Simulation summary

* amorphous phase of In-Ga-Zn-O with 5:1:3 cation stoichiometry, O atom (bonded to 1 Ga and 3 Zn; 3.18 Å from the defect) at an O vacancy (charge 0; the missing O was bonded to 2 In and 2 Zn; nearest metals Zn at 1.6 Å, Zn at 1.7 Å, In at 2.0 Å, In at 2.3 Å and Ga at 3.3 Å): DFT (r2SCAN) (remark: not checked against measurements; a learned potential made the glass; the structure isn't a minimum in HSE06; with the core hole its sign may differ) O 1s binding energy shift in the initial-state approximation, relative to the O mean in the pristine film 0.44 eV, change in the atom's initial-state O 1s binding energy on introducing the defect -0.19 eV
* 4H-silicon carbide, Fᵢ–V_Si complex, Si(k) site, total magnetization 2 μ_B (q = -1) and 1 μ_B (q = -2): hybrid DFT (HSE06) (remark: the spin is unsure; such barriers missed their lab check, and real ones can be far lower) ΔEb for e⁻ capture (Marcus), initial charge state -1 0.05 eV
* HO₂⁻-mediated cleavage of the Si-N bond of the silicon nitride cluster model Si(NHSiH₃)₂(OH)-NHSiH₃ in water, the O-O bond of HO₂⁻ staying intact, explicit solvation by 3 further H2O, 1 mol dm⁻³ etchant, by an associative mechanism: B3LYP-D4/C-PCM (remark: this method missed its lab check; ωB97M-V's Si-N barriers are far below those from measured etch rates) increase in Gibbs energy at 25 °C across the pair of points setting the barrier in ωB97M-V 70.6 kJ mol⁻¹
* gas-phase dissociative ionization e⁻ + As(NMe2) → As + NMe2⁺ (rearranged) + 2 e⁻: CCSD(T)//ωB97X-D3(BJ) (remark: not checked against measurements; a ground state's spin is unsure) thermochemical threshold Eth(0 K) 7.84 eV
* rock salt-type ZnO:Na,In (25% Na, 25% In, relative to all cations), zero stress, one Zn₂₄Na₁₂In₁₂O₄₈ special quasirandom structure (SQS): DFT-LDA (remark: the same calculation in r2SCAN+rVV10 missed its lab check) ΔE relative to wurtzite -106.1 meV per formula unit
* reaction Si3H8* → SiH3SiHSiH3* + H* on Si-terminated PtSi(011) (axes b < a < c) precovered with 3.8 CH3 per nm², in-plane cell area 1.58 nm²: harmonic transition-state theory on RPBE//rev-vdW-DF2 common logarithm of the rate constant of the back reaction in s⁻¹ per site, at 300 °C and unit coverages 0.0, log10 of the reactive sticking coefficient at 300 °C, neglecting site blocking by the layer -10.2
* the aqueous cleavage of the Ti-O bond of Ti(OH)3-OTi(OH)3 (a cluster model of TiO2) by HF, 6 further explicit waters, etchant at 1 mol/L, a path on which the metal first binds the new group: ωB97M-V/SMD//B3LYP-D4 (remark: this method missed its lab check; includes the metal's uptake of water; the metal may hold too few waters; forms with a further bridge, which can be much lower, were left out) electronic energy change on forming the reactant complex from the isolated reactants -120.0 kJ mol⁻¹, ΔE‡_el (separated reactants → TS1, Ti-F bond formation) -92.6 kJ mol⁻¹, reaction intermediate electronic energy (bond not yet cleaved, incoming non-water group coordinated to the metal, zero at infinitely separated reactants) -143.4 kJ mol⁻¹, second-step (Ti–O bond scission) transition-state electronic energy relative to the reactants at infinite separation -114.5 kJ mol⁻¹, Eel(product complex) − Eel(separated reactants) -112.7 kJ mol⁻¹
* zirconium (P6₃/mmc), point defect Bᵢ, P_B₂H₆ = P_H₂ = 1 bar, solid solution only, compounds not considered: DFT (r2SCAN) (remark: this method missed its lab check on heats of solution; beyond the dilute limit, so only a formal value) base-10 logarithm of the solid solubility of boron at 100 °C in atoms per matrix atom 14.8, base-10 logarithm of the solid solubility of boron at 400 °C in atoms per matrix atom 10.6, base-10 logarithm of the solid solubility of boron at 800 °C in atoms per matrix atom 8.7
* unsupported (111) thin film of fluorite-structured CeO₂ (Fm-3m) with 5 cation layers, 3 O replaced by NH on each surface per 51 Å² cell: r²SCAN+rVV10 (remark: not checked against measurements; sensitive to the arrangement of H; the k-mesh can miss a band edge) mean electron affinity χ of the two faces, referenced to the bulk conduction band minimum 3.60 eV
* diamond cubic silicon, Se_Si–Au_Si complex, charge +2, spin 1/2, about Cs symmetry, nucleus: Si with 3 Si at 2.32 to 2.35 Å and 1 Au at 2.41 Å, with the most spin: r²SCAN on HSE06 geometries integrated spin magnetization in the atom's Voronoi volume 0.216 electrons
* Al(C₂H₅)₃ on Al-terminated RuAl(100) pre-covered with 3.1 Cp nm⁻², in-plane cell area 1.61 nm²: rev-vdW-DF2 (remark: this method missed its lab check on clean surfaces; the clean surface's cell may differ in width; it binds differently on the clean surface) ΔE_ads relative to the clean surface (positive = weaker adsorption) 0.82 eV
* ZrO₂(-111) (monoclinic, fluorinated surface, 18.0 F/nm²), reaction Zr(C2H5)2* + F* + C2H6(g) → Zr(C2H5)3* + HF(g) at a top Zr atom (originally bonded to 6 F; already out on the surface, 6.4 Å from its lattice site), reconstructed surface, 1.33 nm² cell: ωB97M-V//r²SCAN+rVV10 (remark: not checked against measurements; the last uptake includes an O atom's return to its site; the surface has many rebuilt forms, and lower ones may exist; the surface is metastable, as it has a lower form) ΔE_rxn for the ligand-uptake step 2.58 eV
* hexagonal lanthana (P-3m1), N_O–F_O complex, charge -1, spin 1/2, on the O site with 6 La at a mean 2.73 Å and the O site with 4 La at a mean 2.39 Å, about Cs symmetry, nucleus: La with 7 O at 2.31 to 2.77 Å, 3.96 Å from the atom with the most spin: PBEsol on HSE06 geometries (remark: hardly checked against measurements for such a metal; this charge is never the stable one; the defect's images may have set the spin's place; the orbital term is left out, and may be large; the isotropic part lacks core polarization) isotropic hyperfine constant a_iso of ¹³⁹La 14.5 MHz, b(¹³⁹La) (A∥ = a_iso + 2b) 0.37 MHz
* gaseous VO, name: vanadium monoxide: CCSD(T)//ωB97X-D3(BJ) (remark: spin-contaminated) AEA 1.20 eV
* HfO2/SiO2 on Si(001), Si atom (bonded to 4 O at 1.60 to 1.63 Å; bonded to the added O; 1.7 Å into the amorphous SiO2 from the SiO2/HfO2 interface nearest the channel's upper face) at interstitial O (charge -2; 3.1 Å into the amorphous SiO2 from the SiO2/HfO2 interface nearest the channel's upper face) in a stack: r²SCAN ΔSCF on HSE06 geometries (remark: atoms' shifts narrowly missed their lab check; one small model of the interface; includes a wider rearrangement of the stack; atoms move off their sites; the frozen core made Si's shifts 12% too large in test molecules) defect-induced shift in the Si 2p binding energy of the same atom -0.59 eV
* bare Ta(110) surface, ordered monolayer of the phosphonic acid C11H26NO3P (R-PO(OH)2 → RPO3H* + ½ H2, R = 11-aminoundecyl), surface density 4.35 molecules per nm², 1 in each cell: optB88-vdW on rev-vdW-DF2 geometries (remark: not checked against measurements) reaction energy per molecule relative to the uncoated surface and gas-phase molecules (negative = favorable) -4.52 eV